| Compound | Space group | Case | Theory | Calculated smallest direct gap [eV] |
|---|---|---|---|---|
| FrAgCu₂Se₂ | C2/m | (010)-plane biaxial strain: -2% | DFT-HSE06 | 2.717 |